Sr on Hf's site next to Ta on Hf's site in HfO2 (Pca21) was studied in HSE06 hybrid DFT (remark: the host may rearrange around Sr_Hf–Ta_Hf(+2); the host may rearrange around Sr_Hf(+2)), where its pair binding energy (Fermi level at the host's own trapped hole's level, isolated defects minus complex) equals -0.13 eV.
Within PBE0, the Si_Zr–F_i center in monoclinic zirconia (P21/c) (remark: Si_Zr–F_i can rearrange into a lower defect; the host may rearrange around Si_Zr–F_i(+2); F_i(+1) can rearrange into a lower defect; F_i can rearrange into a lower defect) is found to have a pair binding energy (Si_Zr^{+1} + F_i^{+1} → (Si_Zr-F_i)^{+2}, isolated defects minus complex) of 0.39 eV.
F on O's site next to a vacancy of O in HfZrO4 (Pc) (an ordered alloy) was studied in r2SCAN meta-GGA, where its pair binding energy (F_O^{+1} + V_O^{+2} → (F_O-V_O)^{+3}, isolated defects minus complex) equals -0.25 eV, its pair binding energy (F_O^{+1} + V_O^{+1} → (F_O-V_O)^{+2}, isolated defects minus complex) equals -0.13 eV, its pair binding energy (F_O^{+1} + V_O^{0} → (F_O-V_O)^{+1}, isolated defects minus complex) equals 0.04 eV, its pair binding energy (F_O^{+1} + V_O^{-1} → (F_O-V_O)^{0}, isolated defects minus complex) equals 0.22 eV and its pair binding energy (F_O^{-1} + V_O^{-2} → (F_O-V_O)^{-3}, isolated defects minus complex) equals 0.78 eV.
As on Si's site next to S on O's site in alpha-quartz SiO2 (P3221) was studied in PBE0, where its pair binding energy (As_Si^{+1} + S_O^{0} → (As_Si-S_O)^{+1}, isolated defects minus complex) equals 1.00 eV, its pair binding energy (As_Si^{0} + S_O^{0} → (As_Si-S_O)^{0}, isolated defects minus complex) equals 1.16 eV and its pair binding energy (As_Si^{-1} + S_O^{0} → (As_Si-S_O)^{-1}, isolated defects minus complex) equals 1.19 eV.